Simulation summary

GaAl2Te3 (C2/m) by r2SCAN+D4 -> formation energy -0.45 eV per atom
K2HfTe3 (C2/m, No. 12) by r2SCAN -> formation energy -1.19 eV per atom
Sc8C2N3 (C2/m, No. 12) by r2SCAN -> formation energy -1.13 eV per atom
CoTa6C3S6 (C2/m, No. 12) by r2SCAN -> formation energy -0.99 eV per atom
ZnPt3O6 (Cmmm, No. 65) by r2SCAN -> formation energy -0.85 eV per atom
HfTe4 (P4/mcc, No. 124) by r2SCAN+rVV10 -> formation energy -0.58 eV per atom
La(CN2)F (Cmcm, No. 63) by optB86b-vdW -> formation energy -1.83 eV per atom
Sb3Te2Se2 (C2/m, No. 12) by r2SCAN+rVV10 -> formation energy -0.13 eV per atom
La2SbO (P4/nmm, No. 129) by r2SCAN -> formation energy -2.34 eV per atom
Pb2Cu(PO4)2 (P-1) by r2SCAN+U -> formation energy -2.03 eV per atom
LaPt5 (P6/mmm) by r2SCAN -> formation energy -0.83 eV per atom
CdSb2F8 (C2/m, No. 12) by optB86b-vdW -> formation energy -2.35 eV per atom